Calculated properties

| formula | case | method | remark | thermochemical threshold E_th(0 K) [eV] |
|---|---|---|---|---|
| gas-phase ion-pair formation e⁻ + ScCl2(NEt2) → ScCl(NEt2)⁺ + Cl⁻ + e⁻ | - | CCSD(T)//ωB97X-D3(BJ) | not checked against measurements | 7.60 |
| gas-phase ion-pair formation e⁻ + TiCl(NMe2) → TiCl⁻ + NMe2⁺ (rearranged) + e⁻ | - | r²SCAN-D4//ωB97X-D3(BJ) | not checked against measurements | 8.61 |
| EI fragmentation HfCl4(OH2) + e⁻ → [H2O]⁺ + HfCl4 + 2e⁻ (gas phase) | - | CCSD(T)//ωB97X-D3(BJ) | not checked against measurements | 13.18 |
| gas-phase ion-pair formation e⁻ + SiCl4(NHMe2) → SiCl4⁻ + HNMe2⁺ + e⁻ | - | CCSD(T)//ωB97X-D3(BJ) | not checked against measurements | 7.92 |
| gas-phase dissociative electron attachment e⁻ + TeMe(OtBu) → Te(OtBu) + CH3⁻ | - | B2GP-PLYP-D3(BJ)//ωB97X-D3(BJ) | not checked against measurements | 2.21 |
| the gas-phase dissociative electron attachment e⁻ + YCl2(OSiMe3) → YCl(OSiMe3) + Cl⁻ | - | B2GP-PLYP-D3(BJ)//ωB97X-D3(BJ) | not checked against measurements | 1.72 |
| the gas-phase dissociative ionization e⁻ + CoCp(NCMe) → Co(NCMe) + Cp⁺ + 2 e⁻ | NCMe: acetonitrile | PBE0-D3(BJ)//ωB97X-D3(BJ) | not checked against measurements; a ground state's spin is unsure | 12.03 |
| gas-phase dissociative ionization e⁻ + InCl(OtBu) → InCl + OtBu⁺ (rearranged) + 2 e⁻ | - | CCSD(T)//ωB97X-D3(BJ) | not checked against measurements | 7.14 |
| gas-phase dissociative electron attachment e⁻ + SeH(OSiMe3) → Se(OSiMe3)⁻ + H | - | B2GP-PLYP-D3(BJ)//ωB97X-D3(BJ) | not checked against measurements | 0.89 |
| gas-phase dissociative ionization e⁻ + Zr(NH2)3(NMe2) → Zr(NH2)2(NMe2) + NH2⁺ + 2 e⁻ | - | CCSD(T)//ωB97X-D3(BJ) | not checked against measurements | 15.36 |
| gas-phase ion-pair formation e⁻ + Sc(NH2)(OEt)2 → Sc(NH2)(OEt)⁺ + OEt⁻ + e⁻ | - | PBE0-D3(BJ)//ωB97X-D3(BJ) | not checked against measurements | 8.96 |
| the gas-phase dissociative ionization e⁻ + Ir(iPr-amd)(C2H4) → Ir(iPr-amd)⁺ + C2H4 + 2 e⁻ | iPr-amd: N,N'-diisopropylacetamidinato | r²SCAN-D4//ωB97X-D3(BJ) | not checked against measurements | 8.40 |
| gas-phase dissociative ionization e⁻ + MoCp(OMe) → MoCp⁺ + OCH3 + 2 e⁻ | - | CCSD(T)//ωB97X-D3(BJ) | not checked against measurements | 10.86 |
| gas-phase dissociative ionization e⁻ + TiF4(NCMe) → TiF4⁺ + MeCN + 2 e⁻ | NCMe: acetonitrile | CCSD(T)//ωB97X-D3(BJ) | not checked against measurements; some of this molecule's thresholds have a large triples correction | 15.04 |
| gas-phase dissociative ionization e⁻ + Si(OMe)3(acac) → Si(OMe)2(acac)⁺ + OCH3 + 2 e⁻ | acac: acetylacetonato | PBE0-D3(BJ)//ωB97X-D3(BJ) | not checked against measurements | 8.32 |
| gas-phase dissociative ionization e⁻ + Ti(OMe)3(SMe) → Ti(OMe)3 + SMe⁺ (rearranged) + 2 e⁻ | - | ωB97M-V//ωB97X-D3(BJ) | not checked against measurements | 10.57 |
| gas-phase dissociative ionization e⁻ + BMe3(OMe2) → BMe3 + Me2O⁺ + 2 e⁻ | - | ωB97M-V//ωB97X-D3(BJ) | not checked against measurements | 9.91 |
| gas-phase ion-pair formation e⁻ + AlCl2(OPh) → AlCl2⁺ + OPh⁻ + e⁻ | - | CCSD(T)//ωB97X-D3(BJ) | not checked against measurements | 9.76 |
| gas-phase ion-pair formation e⁻ + FeCpMe(CO)2 → FeMe(CO)2⁺ + Cp⁻ + e⁻ | - | PBE0-D3(BJ)//ωB97X-D3(BJ) | not checked against measurements; a ground state's spin is unsure | 8.82 |
| the gas-phase dissociative ionization e⁻ + PdCl2(tmeda) → PdCl(tmeda) + Cl⁺ + 2 e⁻ | tmeda: tetramethylethylenediamine | B2GP-PLYP-D3(BJ)//ωB97X-D3(BJ) | not checked against measurements | 16.27 |
| gas-phase ion-pair formation e⁻ + CoCp(CO)(CNMe) → CoCp(CNMe)⁻ + CO⁺ + e⁻ | CNMe: methyl isocyanide | ωB97M-V//ωB97X-D3(BJ) | not checked against measurements; the double hybrid and the other functionals disagree; spin-contaminated | 14.81 |
| the gas-phase ion-pair formation e⁻ + NiMe2(tmeda) → NiMe(tmeda)⁺ + CH3⁻ + e⁻ | tmeda: tetramethylethylenediamine | B2GP-PLYP-D3(BJ)//ωB97X-D3(BJ) | not checked against measurements | 7.66 |
| gas-phase dissociative ionization e⁻ + Ni(OH)(iPr-amd) → Ni(OH) + iPr-amd⁺ (rearranged) + 2 e⁻ | iPr-amd: N,N'-diisopropylacetamidinato | PBE0-D3(BJ)//ωB97X-D3(BJ) | not checked against measurements | 9.34 |
| gas-phase dissociative electron attachment e⁻ + Si(iBu)Cl3 → Si(iBu)Cl2⁻ + Cl | - | CCSD(T)//ωB97X-D3(BJ) | not checked against measurements | 2.52 |